First-principles data

[ωB97X-D3(BJ)] reaction of SiH2I2 with CH3C(O)OH to form SiH2IOC(CH3)(O) and HI in the gas phase: reaction entropy change ΔS at 298 K and a pressure of 1 bar = -17.9 J/(mol K), change in zero-point energy on reaction = -12.4 kJ mol⁻¹
[ωB97X-D3(BJ)] reaction of GeCl(OH)3 with H2O to form Ge(OH)4 and HCl in the gas phase: reaction entropy change ΔS at 298 K and a pressure of 1 bar = -20.6 J/(mol K), change in zero-point energy on reaction = -4.8 kJ mol⁻¹
[ωB97X-D3(BJ)] the gas-phase protolysis GeH(NH2)3 + NH3 → Ge(NH2)4 + H2: reaction entropy change ΔS at 298 K and a pressure of 1 bar = -44.8 J/(mol K), change in zero-point energy on reaction = -15.3 kJ mol⁻¹
[ωB97X-D3(BJ)] Rh(CO)2 + GeH3Cl abstraction channel of the gas-phase RhCl(CO)2 + GeH3 reaction: reaction entropy change ΔS at 298 K and a pressure of 1 bar = -7.6 J/(mol K), change in zero-point energy on reaction = 4.6 kJ mol⁻¹
[ωB97X-D3(BJ)] exchange reaction ZnCl2(g) + SiH(CH3)3(g) → ZnHCl(g) + SiCl(CH3)3(g): reaction entropy change ΔS at 298 K and a pressure of 1 bar = 1.3 J/(mol K), change in zero-point energy on reaction = -3.5 kJ mol⁻¹
[ωB97X-D3(BJ)] oxidative addition Rh(CH2CHCH2)(CO)2(g) + PH3(g) → RhH(CH2CHCH2)(PH2)(CO)2(g) (remark: a species has a lower, rearranged form): reaction entropy change ΔS at 298 K and a pressure of 1 bar = -151.1 J/(mol K), change in zero-point energy on reaction = 9.3 kJ mol⁻¹
[ωB97X-D3(BJ)] gas-phase protolysis TiCpCl3 + N2H4 → Ti(NH2NH)CpCl2 + HCl: reaction entropy change ΔS at 298 K and a pressure of 1 bar = -42.4 J/(mol K), change in zero-point energy on reaction = -11.2 kJ mol⁻¹
[ωB97X-D3(BJ)] gas-phase metathesis reaction Ti(CH3CH(CH3)O)4 + Al(CH3)3 ⟶ Ti(CH3CH(CH3)O)3(CH3) + Al(CH3CH(CH3)O)(CH3)2: reaction entropy change ΔS at 298 K and a pressure of 1 bar = 21.9 J/(mol K), change in zero-point energy on reaction = 1.2 kJ mol⁻¹
[ωB97X-D3(BJ)] gas-phase ligand exchange Cu(dmap)2 + SiH3N(CH3)2 → Cu(N(CH3)2)(dmap) + SiH3OCH(CH2N(CH3)2)(CH3), dmap: 1-dimethylamino-2-propoxide: reaction entropy change ΔS at 298 K and a pressure of 1 bar = 36.3 J/(mol K), change in zero-point energy on reaction = -2.3 kJ mol⁻¹
[ωB97X-D3(BJ)] gas-phase protolysis Pt(MeCp)(CH3)2F + HF → Pt(MeCp)(CH3)F2 + CH4: reaction entropy change ΔS at 298 K and a pressure of 1 bar = -1.1 J/(mol K), change in zero-point energy on reaction = 1.3 kJ mol⁻¹
[ωB97X-D3(BJ)] gas-phase abstraction WH2Cp2 + CF3 → WHCp2 + CHF3: reaction entropy change ΔS at 298 K and a pressure of 1 bar = 5.4 J/(mol K), change in zero-point energy on reaction = 8.7 kJ mol⁻¹
[ωB97X-D3(BJ)] the gas-phase protolysis RhCl(CO)2 + CH3C(O)OH → Rh(CH3C(O)O)(CO)2 + HCl: reaction entropy change ΔS at 298 K and a pressure of 1 bar = -45.7 J/(mol K), change in zero-point energy on reaction = -10.4 kJ mol⁻¹
[ωB97X-D3(BJ)] gas-phase oxidative addition TaHCp2 + Cl2 → TaHCp2Cl2: reaction entropy change ΔS at 298 K and a pressure of 1 bar = -164.0 J/(mol K), change in zero-point energy on reaction = 16.4 kJ mol⁻¹
[ωB97X-D3(BJ)] reaction of GeCl4 with H2O2 to form GeCl3OOH and HCl in the gas phase: reaction entropy change ΔS at 298 K and a pressure of 1 bar = 4.4 J/(mol K), change in zero-point energy on reaction = -9.7 kJ mol⁻¹
[PBE0-D3(BJ)] gas-phase reaction RhH(PF3)4 + NH3 → Rh(NH2)(PF3)4 + H2 (remark: not checked against measurements; a species has a lower, rearranged form): molar reaction entropy Δ_rS_m at 298 K and 1 bar = 8 J/(mol K)
[ωB97X-D3(BJ)] oxidative addition Ni(PF3)3(g) + CH4(g) → NiH(CH3)(PF3)3(g) (remark: a species has a lower, rearranged form): reaction entropy change ΔS at 298 K and a pressure of 1 bar = -155.8 J/(mol K), change in zero-point energy on reaction = 1.1 kJ mol⁻¹
[PBE0-D3(BJ)] gas-phase reaction VI4 + NH3 → VI3(NH2) + HI (remark: not checked against measurements): molar reaction entropy Δ_rS_m at 298 K and 1 bar = 20 J/(mol K)
[ωB97X-D3(BJ)] exchange reaction SiH2I2(g) + BBr3(g) → SiHBrI2(g) + BHBr2(g): reaction entropy change ΔS at 298 K and a pressure of 1 bar = 13.1 J/(mol K), change in zero-point energy on reaction = 2.5 kJ mol⁻¹
[ωB97X-D3(BJ) (ωB97X-V for some structures)] exchange reaction ReCl5(g) + Zn(C2H5)2(g) → Re(C2H5)Cl4(g) + Zn(C2H5)Cl(g): reaction entropy change ΔS at 298 K and a pressure of 1 bar = -1.0 J/(mol K), change in zero-point energy on reaction = 2.2 kJ mol⁻¹
[ωB97X-D3(BJ)] gas-phase ligand exchange Pt(MeCp)(CH3)3 + AlH3 → PtH(CH3)3 + AlH2(MeCp) (remark: a species has a lower, rearranged form): reaction entropy change ΔS at 298 K and a pressure of 1 bar = 53.9 J/(mol K)
[ωB97X-D3(BJ)] gas-phase conversion of SiH2I2 to SiHCl2SiHI2 via silylation by SiH2Cl2 with release of H2: reaction entropy change ΔS at 298 K and a pressure of 1 bar = -41.8 J/(mol K), change in zero-point energy on reaction = -14.6 kJ mol⁻¹
[PBE0-D3(BJ)] the gas-phase reaction Zr(OtBu)4 + NH3 → Zr(NH2)(OtBu)3 + tBuOH (remark: not checked against measurements): molar reaction entropy Δ_rS_m at 298 K and 1 bar = 18 J/(mol K)